{"compound": "CH2NH2(ads) → CH2NH(ads) + H(ads) on Si-terminated IrSi(011) (axes b < a < c)", "method": "harmonic transition-state theory on r²SCAN+rVV10//rev-vdW-DF2", "remark": "the same calculation in rev-vdW-DF2 missed its lab check on barriers", "log10 of the forward rate coefficient in s⁻¹ at 200 °C": 4.2, "log10 of the forward rate coefficient in s⁻¹ at 300 °C": 5.8, "log10 of the forward rate coefficient in s⁻¹ at 400 °C": 6.9, "log10 of the backward rate constant in site⁻¹ s⁻¹ at 300 °C and unit coverages": 5.3}
{"compound": "dissociation of adsorbed SiF2I2 into SiFI2* and F* on Si-terminated t-MoSi2(112) (tetragonal)", "method": "harmonic transition-state theory on r²SCAN+rVV10//rev-vdW-DF2", "remark": "the same calculation in rev-vdW-DF2 missed its lab check on barriers", "log10 of the forward rate coefficient in s⁻¹ at 200 °C": 3.1, "log10 of the forward rate coefficient in s⁻¹ at 300 °C": 4.9, "log10 of the forward rate coefficient in s⁻¹ at 400 °C": 6.1, "log10 of the backward rate constant in site⁻¹ s⁻¹ at 300 °C and unit coverages": -7.7, "log10 of the reaction probability per gas-surface collision at 300 °C": -7.7}
{"compound": "the reaction Al(CH3)3Br* → Al(CH3)3* + Br* on Al-terminated γ-TiAl(110)", "method": "harmonic transition-state theory on RPBE//rev-vdW-DF2", "remark": "only an estimate, as no saddle converged", "log10 of the forward rate coefficient in s⁻¹ at 200 °C": 9.1, "log10 of the forward rate coefficient in s⁻¹ at 300 °C": 9.8, "log10 of the forward rate coefficient in s⁻¹ at 400 °C": 10.3, "log10 of the backward rate constant in site⁻¹ s⁻¹ at 300 °C and unit coverages": 10.1}
{"compound": "reaction Ru(CH3C(O)CHC(CH2)O)(acac)2* → Ru(acac)2* + CH3C(O)CHC(CH2)O* on Ru(0001)", "system": "acac: acetylacetonate", "method": "harmonic transition-state theory on r²SCAN+rVV10//rev-vdW-DF2", "remark": "the same calculation in rev-vdW-DF2 missed its lab check on barriers; close to its periodic image, so may depend on the cell's size; the barrier may be too low, as DFT didn't follow the whole path", "log10 of the forward rate coefficient in s⁻¹ at 200 °C": 4.5, "log10 of the forward rate coefficient in s⁻¹ at 300 °C": 6.1, "log10 of the forward rate coefficient in s⁻¹ at 400 °C": 7.2, "log10 of the backward rate constant in site⁻¹ s⁻¹ at 300 °C and unit coverages": 3.2}
{"compound": "the reaction Mo(C6H6)(CO)3* + O* → Mo(cyclo[CCHCHCHCHCH])(CO)3* + OH* on Mo(110)", "method": "harmonic transition-state theory on RPBE//rev-vdW-DF2", "200 °C forward rate constant per site at unit coverages, log10(k/s⁻¹)": -11.8, "300 °C forward rate constant per site at unit coverages, log10(k/s⁻¹)": -7.2, "400 °C forward rate constant per site at unit coverages, log10(k/s⁻¹)": -3.9, "log10 of the backward rate constant in site⁻¹ s⁻¹ at 300 °C and unit coverages": 0.2}
{"compound": "the reaction Ti(N(CH3)2)* → Ti(CH3NCH2)* + H* on Si/Ti-terminated C54-TiSi2(131) (axes a < b < c)", "method": "harmonic transition-state theory on rev-vdW-DF2", "remark": "this method missed its lab check on barriers; the barrier may be too low, as DFT didn't follow the whole path", "log10 of the forward rate coefficient in s⁻¹ at 200 °C": 7.7, "log10 of the forward rate coefficient in s⁻¹ at 300 °C": 8.6, "log10 of the forward rate coefficient in s⁻¹ at 400 °C": 9.2, "log10 of the backward rate constant in site⁻¹ s⁻¹ at 300 °C and unit coverages": 10.1}
{"compound": "the reaction CHNH* → CNH* + H* on Al-terminated Al3Ta(110)", "method": "harmonic transition-state theory on RPBE//rev-vdW-DF2", "log10 of the forward rate coefficient in s⁻¹ at 200 °C": -3.7, "log10 of the forward rate coefficient in s⁻¹ at 300 °C": -0.8, "log10 of the forward rate coefficient in s⁻¹ at 400 °C": 1.3, "log10 of the backward rate constant in site⁻¹ s⁻¹ at 300 °C and unit coverages": 8.2}
{"compound": "SiI2 transfer from adsorbed cyclo[CH(SiI2)CHCHCHCH] to the Si-terminated PtSi(011) surface (indexed with b < a < c) to leave adsorbed Cp", "method": "harmonic transition-state theory on RPBE//rev-vdW-DF2", "log10 of the forward rate coefficient in s⁻¹ at 200 °C": 1.5, "log10 of the forward rate coefficient in s⁻¹ at 300 °C": 3.6, "log10 of the forward rate coefficient in s⁻¹ at 400 °C": 5.1, "log10 of the backward rate constant in site⁻¹ s⁻¹ at 300 °C and unit coverages": 4.4}
{"compound": "step in which adsorbed Ti(NH2)Br2 and adsorbed H react to give adsorbed Ti(NH2)Br and adsorbed HBr on N/Ti-terminated TiN(100)", "method": "harmonic transition-state theory on rev-vdW-DF2", "remark": "this method missed its lab check on barriers; the saddle is only one stage's, and another may be higher; freeing the products takes more than this barrier; DFT didn't follow the whole path; a reactant or product has no intact minimum", "200 °C forward rate constant per site at unit coverages, log10(k/s⁻¹)": -7.6, "300 °C forward rate constant per site at unit coverages, log10(k/s⁻¹)": -4.0, "400 °C forward rate constant per site at unit coverages, log10(k/s⁻¹)": -1.5}
{"compound": "loss of one Cl atom from adsorbed CH3Cl to the surface, forming CH3* and Cl*, on Si-terminated TaSi2(10-12)", "method": "harmonic transition-state theory on r²SCAN+rVV10//rev-vdW-DF2", "remark": "the same calculation in rev-vdW-DF2 missed its lab check on barriers; a structure isn't fully relaxed", "log10 of the forward rate coefficient in s⁻¹ at 200 °C": 7.4, "log10 of the forward rate coefficient in s⁻¹ at 300 °C": 8.5, "log10 of the forward rate coefficient in s⁻¹ at 400 °C": 9.3, "log10 of the backward rate constant in site⁻¹ s⁻¹ at 300 °C and unit coverages": -9.1, "log10 of the reaction probability per gas-surface collision at 300 °C": -3.8}
{"compound": "bond scission of adsorbed CH3CH(CH3)O that gives CH3C(CH3)O* and H* on rhodium (111)", "method": "harmonic transition-state theory on optB88-vdW//rev-vdW-DF2", "remark": "the same calculation in rev-vdW-DF2 missed its lab check on barriers", "log10 of the forward rate coefficient in s⁻¹ at 200 °C": 7.0, "log10 of the forward rate coefficient in s⁻¹ at 300 °C": 8.0, "log10 of the forward rate coefficient in s⁻¹ at 400 °C": 8.7, "log10 of the backward rate constant in site⁻¹ s⁻¹ at 300 °C and unit coverages": 7.0}
{"compound": "splitting of CH3OH* into CH3* + OH* on the mixed aluminum/cobalt-terminated CoAl(110) surface", "method": "harmonic transition-state theory on r²SCAN+rVV10//rev-vdW-DF2", "remark": "the same calculation in rev-vdW-DF2 missed its lab check on barriers; the energy of spin polarization is rev-vdW-DF2's; the program warned about an electronic state; the slab's lower magnetic state isn't used", "log10 of the forward rate coefficient in s⁻¹ at 200 °C": 1.1, "log10 of the forward rate coefficient in s⁻¹ at 300 °C": 3.2, "log10 of the forward rate coefficient in s⁻¹ at 400 °C": 4.7, "log10 of the backward rate constant in site⁻¹ s⁻¹ at 300 °C and unit coverages": -11.3, "log10 of the reaction probability per gas-surface collision at 300 °C": -7.3}